{"compound": "elemental iron (Fe)", "space_group": "Im-3m, cubic", "system": "cleavage through a sheet of Sn on Fe sites in the (110) plane, 4.55 Sn atoms/nm² (1 per 4 primitive surface cells), charge-neutral supercell, cleaved between atomic layers 1.97 Å apart", "method": "r2SCAN+rVV10 on rescaled PBEsol geometries", "remark": "not checked against measurements", "W_sep(with Sn) − W_sep(pure) per Sn atom for rigid cleavage [eV]": -1.26, "rigid-block cohesive strength estimated at the separation of maximum traction in PBEsol [GPa]": 31.6, "relative shift of the maximum traction from the pure-crystal value, estimated at the opening of maximum traction in PBEsol [%]": -9.7}